Simulation summary

formula; space group; case; theory; remark; result
BiTiBaNaO6; F-43m, cubic; -1% biaxial strain in the (001) plane; SevenNet-0+D3(BJ) (machine-learned potential); -; volume 13.4 Å³/atom
Ir3Pd; Pmmn; on the lattice of Co3Pd; DFT (PBEsol); -; theoretical band gap 0.00 eV
CuHgF5; C2/m; -; WC; -; net moment 0.15 μB/atom
CdNa2STe; P3m1, trigonal; -; DFT (PBEsol); -; volume 25.8 Å³/atom
CoHfLiGe; F-43m, cubic; -; RPA@r2SCAN; doubtful: it includes the strain energy of another functional's geometry; energy of formation -0.49 eV/atom
Ni4CoFe; C2/m, monoclinic; -; DFT (r2SCAN); -; "density of states within about 0.2 eV of the Fermi level 0.707 states/eV per atom; spin polarisation near the Fermi level -61.06 %; largest spin moment on one atom 2.994 μB"
FeCo; Cmme, orthorhombic; +3.38% shear strain between [010] and [100]; EAM (force field); -; "energy relative to the unstrained cell 5.224 meV/atom; shear stress 4.358 GPa"
RhSrO6Br; P312, trigonal; -; DFT (PBEsol); -; volume 13.4 Å³/atom
WSiC2; P63mc; -; DFT (PBEsol); -; volume 11.5 Å³/atom
Au2V; P6/mmm, hexagonal; on the lattice of NbAu2; DFT (PBEsol); -; theoretical band gap 0.00 eV
β-YSF; -; -; MS2; doubtful: it includes the strain energy of another functional's geometry; energy of formation -3.11 eV/atom
Pd3PtFe4; P4/mmm, tetragonal; -; DFT (r2SCAN); -; volume 13.7 Å³/atom